{"compound": "Ca2 Fe1 Nb1 O6", "space_group": "No. 14", "method": "HSE06 hybrid DFT", "thermal-conductivity-weighted median phonon mean free path at room temperature from HSE06 BTE calculations [nm]": 21.6, "four-phonon scattering fraction for heat-carrying phonons at room temperature (BTE, HSE06) [%]": 8.4}
{"compound": "Ba2InSbO6", "space_group": "Fm-3m", "observed": "Ba2InSbO6 (tetragonal): static permittivity 15.2 (at 1 MHz)", "method": "r2SCANh", "static k value": 17.4}
{"compound": "ordered GeTe0.25S0.75", "space_group": "No. 2", "method": "an optimally tuned hybrid with spin-orbit coupling", "theoretical band gap [eV]": 1.34}
{"compound": "Bi1 Ca2 Mn1 O6", "space_group": "No. 36", "method": "r2SCAN meta-GGA", "net spin moment [μB per atom]": 0.20}
{"compound": "Li1 Mn1 Ni1 O4", "space_group": "No. 74", "system": "start: r²SCAN+U", "method": "spin-polarised G0W0@r2SCAN+U", "energy of the lowest unoccupied d state above the CBM (G0W0 from r2SCAN+U) [eV]": 0.00}
{"compound": "ScSe2", "space_group": "C2/m", "method": "r2SCAN meta-GGA", "volume per atom [A^3/atom]": 24.4}
{"compound": "Na3 S8 Sn4", "space_group": "No. 12", "method": "r2SCAN+rVV10", "spin polarization of the current (negative for minority spin) [%]": 0.00, "vF (rms) [10⁵ m/s]": 6.47, "smallest principal plasma frequency [eV]": 2.37, "ρλ figure of merit [10⁻¹⁶ Ω m²]": 41.5, "ρλ figure of merit along the optimum axis [10⁻¹⁶ Ω m²]": 31.4, "ρλ along the worst axis [10⁻¹⁶ Ω m²]": 56.0}
{"compound": "yavapaiite-type BaGe(PO4)2", "space_group": "C2/m", "method": "r2SCAN+U", "net spin moment [μB per atom]": 0.00}
{"compound": "Ru1 Sc3 Si3", "space_group": "No. 62", "method": "r2SCAN, with independent particles", "film extinction coefficient at 365 nm": 2.33, "n_film(365 nm)": 2.54}
{"compound": "Ga2 O5 Sr2", "space_group": "No. 55", "method": "r2SCAN meta-GGA", "net spin moment [μB per atom]": 0.00}
{"compound": "N4 Y5(01-13) slab", "space_group": "No. 164", "method": "r2SCAN meta-GGA", "WF [eV]": 2.56}
{"compound": "Ga1 Lu1 O3", "space_group": "No. 185", "method": "r2SCAN+rVV10", "formation enthalpy [eV/atom]": -3.05}
{"compound": "F5 Ga1 Mg1", "space_group": "No. 15", "method": "an optimally tuned hybrid with spin-orbit coupling", "theoretical band gap [eV]": 11.68}
{"compound": "Sc2GeTe", "space_group": "R-3m", "system": "temperature: 300, mass of: Te, mass: 54.0", "method": "Boltzmann equation in r2SCAN, with Te's mass set to 54", "remark": "without scattering by electrons; metallic, and in good metals electrons carry most of the heat; the lattice part leaves out scattering by electrons, so may be too high", "b-axis lattice thermal conductivity at room temperature (BTE, r2SCAN) with the atomic mass of one element changed [W/m·K]": 17.93, "lattice thermal conductivity along the c axis at room temperature (BTE, r2SCAN, one element's mass modified) [W/m·K]": 15.13}
{"compound": "monoclinic CaGa2O4", "method": "Boltzmann equation in r2SCAN", "wave-like tunneling fraction of the lattice thermal conductivity at room temperature from the Boltzmann transport equation with r2SCAN [%]": 31.79, "⟨Γ/ω⟩ (phonon BTE, r2SCAN, 300 K) [%]": 2.64}
{"compound": "As2 Cr1 Ti1(10-12) slab", "space_group": "No. 164", "method": "r2SCAN meta-GGA", "surface energy [J/m^2]": 1.36}
{"compound": "Bi2 Cd2 K1", "space_group": "No. 129", "method": "r2SCAN+rVV10", "volume per atom [A^3/atom]": 32.0}
{"compound": "Nb1 W1", "space_group": "No. 65", "method": "r2SCAN meta-GGA", "principal plasma energy ratio ħω_p,mid/ħω_p,max": 0.99, "solar absorptance of a flat surface [%]": 33, "visible light transmittance of a film 200 nm thick [%]": 0.00, "−ε1/ε2 at 555 nm": 0.08, "R at 555 nm [%]": 58, "reflectance difference between polarizations at 555 nm [points]": 1}
{"compound": "Bi2 Ge1 Te4", "space_group": "No. 160", "method": "r2SCAN+rVV10", "net spin moment [μB per atom]": 0.00}
{"compound": "realgar (As4S4)", "space_group": "P21/c", "method": "PBEsol, with the gap widened to HSE06's", "ion-clamped dielectric constant (Eg increased to the HSE06 value)": 6.1, "static dielectric constant ε0 with a scissor correction to the HSE06 gap": 7.2}
{"compound": "C14 NbFe2", "method": "r2SCAN meta-GGA", "bulk modulus B [GPa]": 174}
{"compound": "2H-CuAlO2", "space_group": "P63/mmc", "system": "temperature: 300, mass of: Al, mass: 69.7", "method": "Boltzmann equation in r2SCAN, with Al's mass set to 69.7", "orientation-averaged phonon thermal conductivity at room temperature from the Boltzmann transport equation using r²SCAN and a modified mass for one element [W/m·K]": 48.96, "r2SCAN Boltzmann-transport lattice thermal conductivity κl along the best-conducting direction at room temperature after mass substitution on one element [W/m·K]": 67.76, "smallest principal component of the lattice thermal conductivity tensor at room temperature from the Boltzmann transport equation with r²SCAN and a modified mass for one element [W/m·K]": 39.56, "κ_lat anisotropy ratio (max/min) at room temperature from the r2SCAN phonon BTE with mass substitution on a single element": 1.71, "orientationally averaged lattice thermal conductivity κl at room temperature with monoisotopic elements and mass substitution on one species (Peierls–Boltzmann equation, r2SCAN) [W/m·K]": 49.33, "mean phonon Γ/ω at room temperature (r2SCAN BTE, atomic mass of one species altered) [%]": 1.39}
{"compound": "Co2Ga3", "space_group": "P-3m1", "system": "(11-20) surface, no spin", "method": "DFT-LDA", "WF [eV]": 4.99}
{"compound": "B2 Be1 C2", "space_group": "No. 59", "system": "temperature: 300, mass of: Be, mass: 24.0", "method": "Boltzmann equation in r2SCAN, with Be's mass set to 24", "orientation-averaged phonon thermal conductivity at room temperature from the Boltzmann transport equation using r²SCAN and a modified mass for one element [W/m·K]": 56.58, "r2SCAN Boltzmann-transport lattice thermal conductivity κl along the best-conducting direction at room temperature after mass substitution on one element [W/m·K]": 73.80, "smallest principal component of the lattice thermal conductivity tensor at room temperature from the Boltzmann transport equation with r²SCAN and a modified mass for one element [W/m·K]": 33.03, "κ_lat anisotropy ratio (max/min) at room temperature from the r2SCAN phonon BTE with mass substitution on a single element": 2.23, "orientationally averaged lattice thermal conductivity κl at room temperature with monoisotopic elements and mass substitution on one species (Peierls–Boltzmann equation, r2SCAN) [W/m·K]": 61.63, "mean phonon Γ/ω at room temperature (r2SCAN BTE, atomic mass of one species altered) [%]": 0.60}
{"compound": "La1 Mn1 Si2(150) slab", "space_group": "No. 63", "method": "r2SCAN meta-GGA", "WF [eV]": 3.62}
{"compound": "C54 TiGe2", "method": "isotropic Eliashberg theory in r2SCAN", "Tc from the isotropic Eliashberg equations using r2SCAN with any SOC correction applied [K]": 0.0}
{"compound": "LaCu2Sb2", "space_group": "P4/nmm", "method": "r2SCAN+rVV10", "net spin moment [μB per atom]": 0.00}
{"compound": "Al2 Be1 O4", "space_group": "No. 62", "observed": "density 3.76 g/cm³ (orthorhombic, theoretical density)", "method": "r2SCAN meta-GGA", "D_calc [g cm⁻³]": 3.71, "formation energy ΔEcp relative to the most competing phases [meV per atom]": -16, "E_coh [eV/atom]": 6.42}
{"compound": "B1 Cr2(110) slab", "space_group": "No. 140", "system": "no spin", "method": "r2SCAN meta-GGA", "surface energy [J/m^2]": 4.12}
{"compound": "Bi3 Mg4 Rb1", "space_group": "No. 123", "method": "r2SCAN+rVV10", "theoretical band gap [eV]": 0.78}
{"compound": "ordered ScSe0.75S0.25", "space_group": "No. 221", "method": "r2SCAN meta-GGA", "volume per atom [A^3/atom]": 19.7}
{"compound": "Cd1 In7 K2", "space_group": "No. 115", "method": "r2SCAN meta-GGA", "bulk modulus B [GPa]": 31}